When the rhombohedral Sc4IrCu2Zn (10-10) surface [R-3m, #166] (6.6 Å slab) is calculated with rev-vdW-DF2 (remark: doubtful: it includes the strain energy of another functional's geometry), the surface energy is 1.69 J/m². When the (010) surface of BaVS3 [Cmc21] (17.1 Å film) is calculated with DFT-PBEsol, the surface energy is 0.34 J/m². We ran PET-MAD-S 1.6 (machine-learned potential) on the (11-20) surface of Ti2GaC [R-3m] (7.6 Å film) and found that its surface energy is 2.62 J/m². When the rhombohedral AgCl (11-20) surface [R3m, #160] (8.4 Å slab) is calculated with DFT-r2SCAN, the surface energy is 0.11 J/m².